Simulation summary

Formula	System	Functional	Remark	Out-of-plane polar cation-anion offset in cation plane 2 [Å]	Out-of-plane polar cation-anion offset in cation plane 3 [Å]	Out-of-plane polar cation-anion offset in cation plane 4 [Å]	Out-of-plane polar cation-anion offset in cation plane 5 [Å]	Out-of-plane polar cation-anion offset in cation plane 6 [Å]	Out-of-plane polar cation-anion offset in cation plane 7 [Å]
zero-bias MIM junction of FE Hf0.5Zr0.5O2(001) (Pca2_1) with Mo(110) on both sides	8 cation planes thick, ordered alloy, bcc Mo strained to fit the film, abrupt single-domain model, polarization counted from cubic fluorite, with Ti in place of all the outermost cations at its top interface, polarized away from the top interface, planes counted from the interface that the polarization points away from	r²SCAN+rVV10	not checked against measurements	0.28	0.30	0.30	0.30	0.31	0.30